Computed values

Q: What does DFT-r2SCAN give for rhombohedral magnesium germanium arsenide [R-3m]?
A: The electronic density of states near the Fermi level (within about 0.2 eV) is 0.509 states/eV per atom and the mean carrier speed at the Fermi energy is 6.176 10⁵ m/s.

Task: estimate the DFT (LDA) result for orthorhombic TiTaSi4 [Amm2] ((001)-plane biaxial strain: +0.75%).
Answer: electronic density of states near the Fermi level (within about 0.2 eV) 0.419 states/eV per atom, E_strained − E_unstrained 1.711 meV per atom and average in-plane normal stress (+ tensile, − compressive) 2.501 GPa

Q: What does DFT-PBE give for InCu2AuSn2 [I4mm] (on the lattice of AgCu2AuSn2)?
A: The electronic density of states near the Fermi level (within about 0.2 eV) is 0.352 states/eV per atom.

Task: estimate the DFT-PBEsol result for monoclinic C2Si3 [C2/m].
Answer: electronic density of states near the Fermi level (within about 0.2 eV) 0.176 states/eV per atom

Q: What does rSCAN give for TaZr3C4 [P-6m2] (remark: doubtful)?
A: The electronic density of states near the Fermi level (within about 0.2 eV) is 0.230 states/eV per atom.

Q: What does DFT-PBE give for Sn2GeC2 [R3m]?
A: The electronic density of states near the Fermi level (within about 0.2 eV) is 0.256 states/eV per atom.

Task: estimate the DFT (LDA) result for trigonal NbMoSe3Te [P3m1] ((0001)-plane biaxial strain: -1.6%).
Answer: electronic density of states near the Fermi level (within about 0.2 eV) 0.783 states/eV per atom, E_strained − E_unstrained 6.994 meV per atom and average in-plane normal stress (+ tensile, − compressive) -2.873 GPa

Task: estimate the PW91 result for hexagonal KBa6Sc [P-6m2].
Answer: electronic density of states near the Fermi level (within about 0.2 eV) 2.001 states/eV per atom

Q: What does rev-vdW-DF2 give for trigonal BaGa2H2 [P-3m1] (uniaxially strained by +3% along [0001])?
A: The electronic density of states near the Fermi level (within about 0.2 eV) is 0.067 states/eV per atom, the E_strained − E_unstrained is 2.427 meV per atom and the stress along the uniaxial loading direction (positive for tension) is 1.559 GPa.

Q: What does DFT-PBEsol give for orthorhombic Zr2VRu3Si3 [Amm2]?
A: The electronic density of states near the Fermi level (within about 0.2 eV) is 0.631 states/eV per atom, the spin polarization near the Fermi level is 14.49 % and the largest single-site spin moment (m_max) is 0.826 μ_B.

Q: What does GFN1-xTB (tight binding) give for a 2D sheet of niobium disulfide (uniaxially strained in-plane by -3%, normal to a shortest lattice vector)?
A: The electronic density of states near the Fermi level (within about 0.2 eV) is 1.428 states/eV per atom, the E_strained − E_unstrained is 3.984 meV per atom and the uniaxial stress (tension positive) is -1.492 N/m.

Q: What does DFT (LDA) give for cubic lithium aluminide [Fd-3m] (with the lattice vectors of LiIn)?
A: The electronic density of states near the Fermi level (within about 0.2 eV) is 0.237 states/eV per atom and the mean carrier speed at the Fermi energy is 5.795 10⁵ m/s.

Task: estimate the r²SCAN+rVV10 result for monoclinic TiPt2NiSi4 [Pm].
Answer: electronic density of states near the Fermi level (within about 0.2 eV) 0.523 states/eV per atom

Task: estimate the DFT-PBEsol result for A15 niobium-germanium.
Answer: electronic density of states near the Fermi level (within about 0.2 eV) 1.373 states/eV per atom

Q: What does r²SCAN+rVV10 give for rhombohedral niobium dioxide [R-3m]?
A: The electronic density of states near the Fermi level (within about 0.2 eV) is 0.782 states/eV per atom and the mean carrier speed at the Fermi energy is 2.900 10⁵ m/s.

Task: estimate the DFT-PBEsol result for MgCu2-type ThRu2 ((001)-plane biaxial strain: +1%) (remark: doubtful: the average over energy may be far from the value at the Fermi level itself, and can even change the other way).
Answer: electronic density of states near the Fermi level (within about 0.2 eV) 1.194 states/eV per atom

Q: What does DFT-PBE give for cubic KLaTiNbO6 [F-43m] (uniaxially strained by -0.8% along [111])?
A: The electronic density of states near the Fermi level (within about 0.2 eV) is 0.196 states/eV per atom.

Task: estimate the rev-vdW-DF2 result for orthorhombic WMoIrCoCu4 [Amm2] ((001)-plane biaxial strain: +1%).
Answer: electronic density of states near the Fermi level (within about 0.2 eV) 0.955 states/eV per atom

Task: estimate the DFT-PBE result for hexagonal VReS2Te2 [P-6m2].
Answer: electronic density of states near the Fermi level (within about 0.2 eV) 0.526 states/eV per atom

Task: estimate the DFT-r2SCAN result for a sheet of Nb2S3Se (+1.2% biaxial strain in its plane).
Answer: electronic density of states near the Fermi level (within about 0.2 eV) 0.736 states/eV per atom, E_strained − E_unstrained 4.123 meV per atom and average in-plane stress (tensile positive) 1.664 N/m

Q: What does DFT-PBEsol give for cubic Ti6IrAu [Pm-3] (uniaxially strained by +3% along [001])?
A: The electronic density of states near the Fermi level (within about 0.2 eV) is 1.235 states/eV per atom, the E_strained − E_unstrained is 6.970 meV per atom and the stress along the uniaxial loading direction (positive for tension) is 5.261 GPa.

Q: What does DFT-PBEsol give for AgCd [Pm-3m]?
A: The electronic density of states near the Fermi level (within about 0.2 eV) is 0.237 states/eV per atom and the mean carrier speed at the Fermi energy is 14.95 10⁵ m/s.

Task: estimate the DFT-PBE result for rhombohedral PdAg4Cd2Zn [R-3m].
Answer: electronic density of states near the Fermi level (within about 0.2 eV) 0.285 states/eV per atom

Q: What does rev-vdW-DF2 give for tetragonal Sr2NbTiO6 [P4/mmm] ((100)-plane biaxial strain: +4.5%)?
A: The electronic density of states near the Fermi level (within about 0.2 eV) is 0.224 states/eV per atom, the E_strained − E_unstrained is 54.72 meV per atom and the average in-plane normal stress (+ tensile, − compressive) is 13.78 GPa.

Task: estimate the AM05 result for rhombohedral Hf3W3Ga2 [R32] (+1.5% (0001) biaxial strain, out-of-plane dimension fixed).
Answer: electronic density of states near the Fermi level (within about 0.2 eV) 1.014 states/eV per atom

Q: What does DFT-r2SCAN give for cubic InRuF4 [P-43m]?
A: The electronic density of states near the Fermi level (within about 0.2 eV) is 0.971 states/eV per atom, the spin polarization near the Fermi level is -85.71 % and the largest single-site spin moment (m_max) is 3.288 μ_B.

Task: estimate the DFT-PBEsol result for orthorhombic MoZrTi2Si4 [Pmmm] (with the lattice vectors of HfZrTi2Si4).
Answer: electronic density of states near the Fermi level (within about 0.2 eV) 0.597 states/eV per atom

Q: What does DFT-PBEsol give for C15 CaAl2 [Fd-3m]?
A: The electronic density of states near the Fermi level (within about 0.2 eV) is 0.471 states/eV per atom and the melting temperature Tm is 1433 K.
In the lab, CaAl2 (Fd-3m) shows a melting point of 1353 K.

Task: estimate the DFT-PBE result for orthorhombic PdNi5Sn2 [Pmm2].
Answer: electronic density of states near the Fermi level (within about 0.2 eV) 0.654 states/eV per atom

Task: estimate the DFT-PBE result for tetragonal Zr4CoAu [I422].
Answer: electronic density of states near the Fermi level (within about 0.2 eV) 1.288 states/eV per atom

Task: estimate the DFT-PBE result for tetragonal HfNbC2 [P4/mmm] ((001)-plane biaxial strain: +1.5%).
Answer: electronic density of states near the Fermi level (within about 0.2 eV) 0.299 states/eV per atom, mean carrier speed at the Fermi energy 7.113 10⁵ m/s, E_strained − E_unstrained 10.52 meV per atom and average in-plane normal stress (+ tensile, − compressive) 9.072 GPa

Q: What does DFT-PBEsol give for CoPtAl2 [P4/mmm]?
A: The electronic density of states near the Fermi level (within about 0.2 eV) is 0.369 states/eV per atom, the mean carrier speed at the Fermi energy is 5.527 10⁵ m/s, the spin polarization near the Fermi level is 8.63 %, the polycrystalline shear modulus in the Voigt-Reuss-Hill approximation is 68.40 GPa, the VRH Young's modulus is 183.6 GPa and the elastic stiffness c11 is 227.3 GPa.